DFT results

HSE06 run on aluminum nitride (AlN), complex formed by an yttrium-for-aluminum substitution and a boron-for-aluminum substitution (YAl–BAl), charge +1, spin 1/2, about Cs symmetry, nucleus: Al with 4 N at 1.87 to 1.94 Å, 1.94 Å from the atom with the most spin finished: quadrupole coupling eQVzz/h of ²⁷Al = 6.69 MHz, field-gradient asymmetry η = 0.02, net spin on the atom (in its Voronoi cell) = 0.000 electrons, net s spin on the atom (in its PAW sphere) = -0.003 electrons, net p spin on the atom (in its PAW sphere) = -0.005 electrons, net d spin on the atom (in its PAW sphere) = 0.003 electrons
DD-PBE0 on HSE06 geometries run on α-alumina (R-3c), complex formed by an yttrium-for-aluminum substitution and a gallium-for-aluminum substitution (YAl–GaAl), charge -1, spin 1/2, about C1 symmetry, nucleus: Al with 6 O at 1.70 to 2.05 Å, 3.82 Å from the atom with the most spin (remark: this charge is never the stable one) finished: quadrupole coupling eQVzz/h of ²⁷Al = -13.9 MHz, net spin on the atom (in its Voronoi cell) = 0.005 electrons